monoclinic Al1 Ba4 Si3 (Cm) was studied in DFT-r2SCAN, where its ρ equals 4.12 g/cm³, its crystal binding energy relative to isolated atoms equals 3.68 eV/atom and its N(E_F) equals 0.369 per eV per atom. hexagonal Cl1 N3 Sr2 U1 (P6̄m2) was studied in DFT-r2SCAN, where its ρ equals 5.76 g/cm³, its energy relative to competing phases equals 7 meV atom⁻¹ and its crystal binding energy relative to isolated atoms equals 5.28 eV/atom. Within DFT-r2SCAN, orthorhombic As1 Ba1 In1 O1 (Cmc2₁) is found to have a ρ of 5.49 g/cm³, an energy relative to competing phases of 5 meV atom⁻¹ and a crystal binding energy relative to isolated atoms of 4.10 eV/atom. Within r2SCAN+rVV10, orthorhombic Na2 Pd1 S2 (Immm) is found to have a ρ of 3.72 g/cm³, an energy relative to competing phases of 12 meV atom⁻¹ and a crystal binding energy relative to isolated atoms of 3.55 eV/atom. LiSrBiTe (I4/mmm) was studied in DFT-PBE, where its ρ equals 5.92 g/cm³, its energy relative to competing phases equals 37 meV atom⁻¹, its crystal binding energy relative to isolated atoms equals 3.07 eV/atom and its N(E_F) equals 0.23 per eV per atom. Within vdW-DF3-opt2, InSnTe (R-3m) is found to have a ρ of 5.51 g/cm³, an energy relative to competing phases of 48 meV atom⁻¹ and a N(E_F) of 0.01 per eV per atom. hexagonal H2 O1 Zr1 (P6₃/mmc) was studied in vdW-DF3-opt2, where its ρ equals 5.15 g/cm³, its energy relative to competing phases equals 164 meV atom⁻¹ and its N(E_F) equals 0.04 per eV per atom. Within vdW-DF-cx, trigonal C1 Cl2 Mo2 (P3̄m1) is found to have a ρ of 5.61 g/cm³ and an energy relative to competing phases of 183 meV atom⁻¹. trigonal As2 B2 Nb3 Tc1 (P3m1) was studied in DFT-r2SCAN, where its ρ equals 7.86 g/cm³ and its energy relative to competing phases equals 83 meV atom⁻¹. trigonal Cl6 Hg1 Pd1 (P3̄1c) was studied in r2SCAN+rVV10, where its ρ equals 4.78 g/cm³, its energy relative to competing phases equals 7 meV atom⁻¹ and its crystal binding energy relative to isolated atoms equals 2.27 eV/atom. Within r2SCAN+rVV10, V2OBr4 (C2/m) is found to have a ρ of 4.79 g/cm³, an energy relative to competing phases of 143 meV atom⁻¹, a crystal binding energy relative to isolated atoms of 4.05 eV/atom and a N(E_F) of 0.51 per eV per atom. IrTeI (P-3m1) was studied in r2SCAN+rVV10, where its ρ equals 9.05 g/cm³ and its crystal binding energy relative to isolated atoms equals 4.06 eV/atom.